DFT results

According to r²SCAN+rVV10, the etch step *RuF4 + *F → RuF5(g) (the Ru is an adatom, and takes F from the terrace) on Ru(0001) with 4.0 F per nm² on its terrace (1.01 nm² cell) (remark: not checked against measurements; its electronic state is in doubt) has a transition-state energy relative to the initial state of the path of 0.68 eV and a reverse barrier from the adsorbed products of 0.23 eV.
According to HSE06-D3(BJ)//r²SCAN+rVV10, the etch step (*O)2(*S)SiF + H2O(g) → (*O)2SiF(OH) + *SH (H2O breaking the Si-S back bond; S in place of one of the site's O neighbours) on α-cristobalite SiO2(101) with 4.9 single silanols per nm² (1.63 nm² cell) (remark: r2SCAN+rVV10 missed its lab check on barriers) has an activation energy from the adsorbed state of 1.75 eV, a barrier height relative to the separated reactants of 1.15 eV and an activation energy of the reverse reaction of 0.75 eV.
At the HSE06-D3(BJ)//r²SCAN+rVV10 level, the etch step (*Si)2SiF2 → the surface without it + SiF2(g) (SiF2 leaving; once the site has reacted with 1 F2) on (2×1)-reconstructed Si(100) carrying one F on every dimer atom (1.18 nm^2 surface supercell) (remark: r2SCAN+rVV10 missed its lab check on barriers; the saddle may be that of another motion) shows an activation energy barrier of 2.91 eV, a reverse barrier from the adsorbed products of 0.13 eV and a largest cumulative energy rise from any state to a later one on the reaction and desorption pathway of 3.28 eV.
At the optB88-vdW//r²SCAN+rVV10 level, the reaction C4H10O3P* + H* → BuPO3H2 at a full inhibitor layer of butylphosphonic acid (bound by BuPO3H2 + OH* → PC4H10O3* + H2O; 3.3 per nm²) on amorphous HfO₂ with 6.7 OH/nm² (simulation cell cross-section 1.19 nm²) (remark: r2SCAN+rVV10 missed its lab check on layers' densities and losses; an unconfirmed saddle; one patch of a glass that a learned potential made; other bonds change too) shows an activation energy Ea of 0.68 eV.
According to PBE0-D3(BJ) on r²SCAN+rVV10 geometries, the reaction Si-O + H2O → Si-OH + H-O of one molecule with one Si-O bond in Hf₂Si₂O₅N₂ glass (selected typical bond: 1.7 Å, target Si coordination: 3 O and 1 N, leaving O coordination: 2 Si and 1 Hf, angles to the bond at that O: 121°, 127°) (remark: barely checked against measurements; a learned potential made the glass; other bonds change too; probably about 0.2 eV too low, to judge by coupled cluster on molecules; the search is unsure in glasses with a metal; includes the molecule's move from another atom, where it may react more easily) has an activation energy relative to the molecule's lowest-energy state next to the bond of 2.11 eV.
At the r²SCAN+rVV10 level, the reaction Hf(NMe2)4 → C8H23HfN4* + H* (by C-H scission, with the H going to the surface's N; Hf(NMe2)4 = tetrakis(dimethylamido)hafnium) on bare (100) face of TiN (simulation cell cross-section 1.16 nm²) (remark: this method missed its lab check on barriers; crowded by its periodic images) shows an activation barrier from the adsorbed state of 1.31 eV and a TS energy relative to separated reactants of -1.73 eV.
According to HSE06-D3(BJ)//r²SCAN+rVV10, the reaction Si2H6(g) → SiH3* + SiH3* (dissociative adsorption; the two halves go to neighbouring atoms of two dimers in one row) at whichever two nearby dimer atoms give the lowest path (bare Ge and bare Ge) on clean Si(001)-2×1 whose outermost atomic layer is Ge (periodic surface cell, 2.36 nm²) (remark: r2SCAN+rVV10 missed its lab check on barriers; a lower path may exist) has an activation energy from the adsorbed state of 0.94 eV, a transition state energy with respect to the isolated reactants of 0.19 eV, a reverse reaction barrier of 2.11 eV and a maximum uphill energy along the reaction pathway, from any state to any later one of 0.94 eV.
According to RPBE//r²SCAN+rVV10, the etch step *ZrF4 + HCl(g) → *ZrF4-Cl + H (on 1 O) (HCl splitting its H-Cl bond) on fluorinated monoclinic ZrO2(-111), with 18.0 F per nm² (at a site with one Zr that starts bonded to O at 1.97, O at 1.99, O at 2.24, F at 2.02, F at 2.07, F at 2.16 and F at 2.36 Å, 1.33 nm² cell) (remark: not checked against measurements; a lower path may exist; the saddle may be that of another motion; the surface is metastable, as it has a lower form) has an activation energy from the adsorbed state of 2.03 eV, a barrier height relative to the separated reactants of 2.25 eV and a largest energy rise from any state to a later one on the reaction profile (overall barrier) of 2.26 eV.
According to rev-vdW-DF2//r²SCAN+rVV10, the reaction AsH3(g) → AsH2* + H* (dissociative adsorption) at the two atoms of one dimer (bare Si and bare Si) on clean Si(001)-2×1 with a single C atom at the nearest non-bonded equivalent surface site (periodic surface cell, 2.36 nm²) (remark: r2SCAN+rVV10 missed its lab check on barriers) has an activation energy from the adsorbed state of 0.57 eV, a transition state energy with respect to the isolated reactants of -0.26 eV and a reverse reaction barrier of 2.04 eV.
According to r²SCAN+rVV10, the reaction SiH3* → SiH* + H2(g) (elimination from an adsorbed fragment; the group's H leaves with one of its own H atoms) at two bonded surface atoms (Ge-SiH3 and Ge-H) on H/Ge(110) surface, H-covered everywhere but the reaction site (periodic surface cell, 1.36 nm²) (remark: not checked against measurements; the saddle covers only part of the step) has a barrier height of 2.15 eV and a reverse barrier from the adsorbed products of 0.25 eV.
At the HSE06-D3(BJ)//r²SCAN+rVV10 level, the etch step (*N)ZrF3 + H2O(g) → *NH + ZrF3(OH)(g) (H2O breaking the last Zr-N back bond; once the site has reacted with 2 HF; Zr in place of the reacting Si atom; the site also has a dative bond to *NH2) on β-phase Si₃N₄ (0001) surface functionalized with NH₂ at 6.0 groups/nm² and NH at 6.0 groups/nm² (supercell cross-section 1.50 nm²) (remark: r2SCAN+rVV10 missed its lab check on barriers) shows an activation energy from the adsorbed state of 0.60 eV, a barrier height relative to the separated reactants of 0.17 eV, a reverse barrier from the adsorbed products of 0.96 eV and a max(E_later − E_earlier) over all pairs of states on the reaction pathway, desorption included of 1.80 eV.
At the rev-vdW-DF2//r²SCAN+rVV10 level, the reaction MoCl5 → MoCl4* + Cl* at a full inhibitor layer of acetic acid (bound by AcOH → C2H3O2* + ½ H2; 6.7 per nm²) on Cu (111), bare (simulation cell cross-section 1.48 nm²) (remark: not checked against measurements; the adsorbed precursor is ionized, so this holds only at about one per cell; the inhibitors move aside, over an unknown barrier) shows an activation barrier from the adsorbed state of 1.44 eV.
At the optB88-vdW//r²SCAN+rVV10 level, the reaction MoF6 → MoF5* + F* at a full inhibitor layer of acetic acid (bound by AcOH → C2H3O2* + ½ H2; 7.4 per nm²) on W (110), bare (simulation cell cross-section 1.48 nm²) (remark: not checked against measurements; a higher saddle may lie on the way; the adsorbed precursor is ionized, so this holds only at about one per cell; the inhibitors move aside, over an unknown barrier) shows an activation barrier from the adsorbed state of 3.87 eV.